Calculated properties

Formula  Space group  System  measured  Method  Remark  Computed Eg [eV]
Cs2Rb2TeSe  Imma  -  -  evGW0@r²SCAN  -  3.2
ScPdGa  P-6m2  (11-20) surface, 10.9 Å film  -  HSEsol  -  0.0
AuZn5  P-62m  (10-10) surface, 8.2 Å thick layer  -  vdW-DF2  -  0.0
WReSSe3  Pmn21  sheet, 2 layers  -  HSE06+D3(BJ)  -  0.0
Na3FeSiCO7  P21/m  -  -  HISS  not the ground state  4.9
Nb2GaC MAX phase  P63/mmc  -  -  HSE06  -  0.0
KRuO3  P21/c  -  -  N12-SX  -  2.2
AlN  P42/mnm  -  AlN (wurtzite, P63mc): band gap = 6.2 eV (300 K, direct)  LDA  -  3.9
KAuSe  Cmcm  (010) surface, 12.2 Å thick layer  -  HSE12s  -  2.8
MgHfPtZn  F-43m  (110) surface, 6.8 Å film  -  LDA  -  0.0
Mn3Sn2  -  slab cut parallel to the (10-11) plane, thickness ~9 Å, Si replacing the outermost Sn atoms  -  HSE06  -  0.0
MgRuGa  -  slab cut parallel to the (110) plane, thickness ~14 Å, Sn replacing the outermost Ga atoms  -  PBEsol  -  0.0
Rh2Si  Pnma  (100) surface, 10.7 Å thick layer  -  r²SCAN  -  0.0
PdS  P63/mmc  (11-20) surface, 9.0 Å thick layer  PdS (P42/m): band gap = 1.6 eV (approximate, n-type)  LDA  -  0.0
Zr2CuGe4  Cmcm  (001) surface, 5.6 Å thick layer  -  PBEsol  -  0.0
ZrAu2Al  Fm-3m  (110) surface, 9.3 Å thick layer  -  PBEsol  -  0.0